Calculations on a (001) slab of HfVO4 (about 10 Å thick ({110} on the underlying tetragonal axes), with Se for the outermost O) with mBEEF (remark: doubtful: the k-mesh, or the interpolation on it, may be too coarse) yield a total magnetic moment per atom of 0.23 μB/atom.
Calculations on a Cd atom occupying a Zr lattice site in Co2ZrSi2 (I4/mmm) (1 in 5) with DFT-PBEsol yield an electronic density of states near the Fermi level (within about 0.4 eV) of 0.550 states/eV per atom.
With r2SCAN+SOC, we obtain for a Cd atom occupying an In lattice site in Au2In (Cmc21) (1 in 12) (remark: doubtful: it includes the strain energy of another functional's geometry) a substitution energy of 0.11 eV.
With r2SCAN+D3(BJ)-ATM, we obtain for a neutral La vacancy in LaAs5 (P21/m) (36-atom cell) a calculated energy separation between the highest filled and lowest empty states of 0.000 eV.